gaseous SnH2(NHMe2), name: (dimethylamine)dihydridotin | G0W0@ωB97X-D3(BJ)//ωB97X-D3(BJ) (remark: not checked against measurements) | EB of occupied level 8 (numbered from the HOMO, degenerate levels grouped) 17.0 eV | EB of occupied level 9 (numbered from the HOMO, degenerate levels grouped) 18.0 eV | EB of occupied level 10 (numbered from the HOMO, degenerate levels grouped) 22.1 eV | EB of occupied level 11 (numbered from the HOMO, degenerate levels grouped) 24.0 eV | EB of occupied level 12 (numbered from the HOMO, degenerate levels grouped) 29.6 eV
gaseous PbOCl2, name: dichlorooxolead | G0W0@ωB97X-D3(BJ)//ωB97X-D3(BJ) (remark: not checked against measurements) | EB of occupied level 8 (numbered from the HOMO, degenerate levels grouped) 17.5 eV | EB of occupied level 9 (numbered from the HOMO, degenerate levels grouped) 25.4 eV | EB of occupied level 10 (numbered from the HOMO, degenerate levels grouped) 25.9 eV | EB of occupied level 11 (numbered from the HOMO, degenerate levels grouped) 27.6 eV
gaseous GaMe2(NHtBu), name: (tert-butylamido)dimethylgallium | G0W0@ωB97X-D3(BJ)//ωB97X-D3(BJ) (remark: not checked against measurements) | EB of occupied level 8 (numbered from the HOMO, degenerate levels grouped) 13.7 eV | EB of occupied level 9 (numbered from the HOMO, degenerate levels grouped) 14.0 eV | EB of occupied level 10 (numbered from the HOMO, degenerate levels grouped) 14.4 eV | EB of occupied level 11 (numbered from the HOMO, degenerate levels grouped) 15.1 eV | EB of occupied level 12 (numbered from the HOMO, degenerate levels grouped) 15.5 eV | EB of occupied level 13 (numbered from the HOMO, degenerate levels grouped) 15.9 eV
gaseous SnMe3(OMe), name: methoxotrimethyltin | G0W0@ωB97X-D3(BJ)//ωB97X-D3(BJ) (remark: not checked against measurements) | EB of occupied level 8 (numbered from the HOMO, degenerate levels grouped) 15.0 eV | EB of occupied level 9 (numbered from the HOMO, degenerate levels grouped) 16.1 eV | EB of occupied level 10 (numbered from the HOMO, degenerate levels grouped) 21.4 eV | EB of occupied level 11 (numbered from the HOMO, degenerate levels grouped) 22.1 eV | EB of occupied level 12 (numbered from the HOMO, degenerate levels grouped) 22.6 eV | EB of occupied level 13 (numbered from the HOMO, degenerate levels grouped) 29.5 eV
gaseous CFCl3, name: trichlorofluoromethane | G0W0@ωB97X-D3(BJ)//ωB97X-D3(BJ) (remark: not checked against measurements) | EB of occupied level 8 (numbered from the HOMO, degenerate levels grouped) 21.9 eV | EB of occupied level 9 (numbered from the HOMO, degenerate levels grouped) 26.1 eV | EB of occupied level 10 (numbered from the HOMO, degenerate levels grouped) 29.2 eV | EB of occupied level 11 (numbered from the HOMO, degenerate levels grouped) 39.6 eV
gaseous Te(OH)2, name: dihydroxotellurium | G0W0@ωB97X-D3(BJ)//ωB97X-D3(BJ) (remark: not checked against measurements) | EB of occupied level 8 (numbered from the HOMO, degenerate levels grouped) 20.5 eV | EB of occupied level 9 (numbered from the HOMO, degenerate levels grouped) 31.1 eV
gaseous SiHFCl2, name: dichlorofluorosilane | G0W0@ωB97X-D3(BJ)//ωB97X-D3(BJ) (remark: not checked against measurements) | EB of occupied level 8 (numbered from the HOMO, degenerate levels grouped) 25.9 eV | EB of occupied level 9 (numbered from the HOMO, degenerate levels grouped) 26.5 eV | EB of occupied level 10 (numbered from the HOMO, degenerate levels grouped) 38.1 eV
gaseous Al(C5Me5), name: (pentamethylcyclopentadienyl)aluminium | G0W0@ωB97X-D3(BJ)//ωB97X-D3(BJ) (remark: not checked against measurements) | EB of occupied level 8 (numbered from the HOMO, degenerate levels grouped) 14.7 eV | EB of occupied level 9 (numbered from the HOMO, degenerate levels grouped) 14.8 eV | EB of occupied level 10 (numbered from the HOMO, degenerate levels grouped) 15.4 eV | EB of occupied level 11 (numbered from the HOMO, degenerate levels grouped) 15.5 eV | EB of occupied level 12 (numbered from the HOMO, degenerate levels grouped) 17.0 eV | EB of occupied level 13 (numbered from the HOMO, degenerate levels grouped) 20.1 eV
gaseous InMe2(tBu), name: (tert-butyl)dimethylindium | G0W0@ωB97X-D3(BJ)//ωB97X-D3(BJ) (remark: not checked against measurements) | EB of occupied level 8 (numbered from the HOMO, degenerate levels grouped) 14.9 eV | EB of occupied level 9 (numbered from the HOMO, degenerate levels grouped) 15.5 eV | EB of occupied level 10 (numbered from the HOMO, degenerate levels grouped) 17.7 eV | EB of occupied level 11 (numbered from the HOMO, degenerate levels grouped) 21.3 eV | EB of occupied level 12 (numbered from the HOMO, degenerate levels grouped) 22.1 eV | EB of occupied level 13 (numbered from the HOMO, degenerate levels grouped) 23.6 eV
gaseous ZnCl(OAc), name: (acetato)chlorozinc | G0W0@ωB97X-D3(BJ)//ωB97X-D3(BJ) (remark: not checked against measurements) | EB of occupied level 8 (numbered from the HOMO, degenerate levels grouped) 15.0 eV | EB of occupied level 9 (numbered from the HOMO, degenerate levels grouped) 16.5 eV | EB of occupied level 10 (numbered from the HOMO, degenerate levels grouped) 16.6 eV | EB of occupied level 11 (numbered from the HOMO, degenerate levels grouped) 16.6 eV | EB of occupied level 12 (numbered from the HOMO, degenerate levels grouped) 18.2 eV | EB of occupied level 13 (numbered from the HOMO, degenerate levels grouped) 18.5 eV
gaseous InMe2(iPr), name: isopropyldimethylindium | G0W0@ωB97X-D3(BJ)//ωB97X-D3(BJ) (remark: not checked against measurements) | EB of occupied level 8 (numbered from the HOMO, degenerate levels grouped) 15.0 eV | EB of occupied level 9 (numbered from the HOMO, degenerate levels grouped) 18.6 eV | EB of occupied level 10 (numbered from the HOMO, degenerate levels grouped) 21.3 eV | EB of occupied level 11 (numbered from the HOMO, degenerate levels grouped) 22.1 eV | EB of occupied level 12 (numbered from the HOMO, degenerate levels grouped) 23.5 eV | EB of occupied level 13 (numbered from the HOMO, degenerate levels grouped) 23.7 eV
gaseous AlCl3(PMe3), name: trichloro(trimethylphosphine)aluminium | G0W0@ωB97X-D3(BJ)//ωB97X-D3(BJ) (remark: not checked against measurements) | EB of occupied level 8 (numbered from the HOMO, degenerate levels grouped) 14.7 eV | EB of occupied level 9 (numbered from the HOMO, degenerate levels grouped) 14.9 eV | EB of occupied level 10 (numbered from the HOMO, degenerate levels grouped) 15.4 eV | EB of occupied level 11 (numbered from the HOMO, degenerate levels grouped) 16.1 eV | EB of occupied level 12 (numbered from the HOMO, degenerate levels grouped) 16.5 eV | EB of occupied level 13 (numbered from the HOMO, degenerate levels grouped) 19.1 eV
gaseous InCl2Br, name: bromodichloroindium | G0W0@ωB97X-D3(BJ)//ωB97X-D3(BJ) (remark: not checked against measurements) | EB of occupied level 8 (numbered from the HOMO, degenerate levels grouped) 24.2 eV | EB of occupied level 9 (numbered from the HOMO, degenerate levels grouped) 24.5 eV | EB of occupied level 10 (numbered from the HOMO, degenerate levels grouped) 25.0 eV | EB of occupied level 11 (numbered from the HOMO, degenerate levels grouped) 26.6 eV | EB of occupied level 12 (numbered from the HOMO, degenerate levels grouped) 26.6 eV | EB of occupied level 13 (numbered from the HOMO, degenerate levels grouped) 26.8 eV